Simulation summary

Crystal & Symmetry & Functional & Result \\
\hline
Cu5Au2Al2 & C2/m & r²SCAN & average Bader charge of Cu -0.25 e; average Bader charge of Au -1.04 e; average Bader charge of Al 1.66 e \\
Mg2Ga & P-62c & r²SCAN & CIE 1976 lightness 90; redness (a*) 0.00; b* (CIELAB color) -2; metric chroma C*_ab 2 \\